r2SCAN+D3(BJ) run on K2Te3 (potassium tritelluride) (Pnma), Sr on the K site, substitution level 1/16 finished: substitutional energy = -1.2 eV
PBEsol+DMFT run on rutile germania (P42/mnm), Nb on the Ge site, substitution level 1/8 finished: largest lasting magnetic moment of any d shell in the paramagnetic regime = 0.909 Bohr magnetons, maximum instantaneous local moment of a d shell = 1.491 Bohr magnetons
r2SCAN+D3(BJ) run on KYO2 (P63/mmc) finished: calculated minimum direct energy gap = 4.897 eV
LDA run on ZrNi2In5 (I4/mmm), (100) surface, 4.3 Å film finished: E_vac − E_F = 4.2 eV
HISS run on beta-lead dioxide, Sr on the Pb site, substitution level 1/8 finished: calculated largest gap near E_F = 0.483 eV, calculated HOMO-LUMO gap = 0.000 eV, total spin moment per cell = 2 Bohr magnetons, largest single-site spin moment (m_max) = 0.553 Bohr magnetons; vs experiment: undoped PbO2 (β, P42/mnm): optical gap = 1.7 eV
optB88-vdW run on HfTeSe4 (C2/m), sheet, 3 layers finished: EA = 5.0 eV
r2SCAN+D3(BJ) run on SnZrS2Se2 (P-1) finished: volume per atom = 25 Å3/atom
r²SCAN run on InGa5PAs5 (Cm) finished: electron effective mass = 0.05 m0
r²SCAN run on HfPdCuGa (F-43m), Zr on the Hf site, substitution level 1/8 finished: cell parameter a = 6.276 Å, avg. dopant–NN distance (8 neighbors) = 2.744 Å, volume change per atom = 0.233 %
vdW-DF2 run on TiMo3 (P21/m), (010) surface, 6.6 Å film finished: calculated electronic band gap = 0.0 eV
HSE06 run on W3Mo4 (I4/mmm), neutral Mo vacancy (site 1 of 2), supercell of 35 atoms finished: mean density of states in a window of roughly ±0.4 eV centred on E_F = 0.429 states/eV per atom
HISS run on La6CO5(010) surface (C2/m), 10.9 Å thick finished: mean density of states in a window of roughly ±0.2 eV centred on E_F = 0.494 states/eV per atom
HSE06 run on VW(110) surface (P4/nmm), 8.7 Å thick finished: mean density of states in a window of roughly ±0.2 eV centred on E_F = 0.662 states/eV per atom
HSE06 run on RuCo2Cu(100) surface (I-4m2), 3.5 Å thick finished: calculated electronic band gap = 0.0 eV
HSE06+D3 run on ZrSnS4 (P21/m), 2D slab, layer count 2 finished: calculated minimum direct energy gap = 2.297 eV
GGA-PBEsol run on Zr4GaC2 (Cmcm), Ta on the Zr site (4-fold site), substitution level 1/24 finished: substitutional energy = 0.9 eV
revTPSS run on A15 Nb3Te finished: mean density of states in a window of roughly ±0.4 eV centred on E_F = 0.527 states/eV per atom
GGA-PBEsol run on Cs2AgNbSe4 (C2/c), I on the Se site, substitution level 1/16 finished: substitutional energy = 0.9 eV
GGA-PBEsol run on CeCuOTe (P4/nmm) finished: mean density of states in a window of roughly ±0.2 eV centred on E_F = 1.621 states/eV per atom, electron spin polarization in an energy window around E_F = 98.55 %, largest single-site spin moment (m_max) = 0.826 Bohr magnetons
LDA run on ordered Ge0.6Si0.4 (Imm2) finished: calculated electronic band gap = 0.4 eV; vs experiment: Ge0.6Si0.4 (alloy, amorphous): optical gap = 1.53 eV (film, hydrogenated (about 10 at.% H), E04 gap (absorption 10^4 cm-1), photothermal deflection spectroscopy)
rVV10 run on ordered GaTe0.5S0.5 (C2/m), 2D slab, number of layers: 1 finished: hole effective mass m_h* harmonically averaged over directions = 2.894 m0
r2SCAN+D3(BJ) run on Ca2PbI6 (R-3m) finished: cell parameter a = 4.512 Å, lattice parameter c = 63.46 Å
r²SCAN run on V2OF4 (C2/c) finished: bulk modulus B_0 = 86 GPa
HSE06 run on Sc2Fe2CSn2(010) surface (C2/m), 8.4 Å thick finished: mean density of states in a window of roughly ±0.2 eV centred on E_F = 0.283 states/eV per atom, electron spin polarization in an energy window around E_F = 0.14 %, largest single-site spin moment (m_max) = 2.975 Bohr magnetons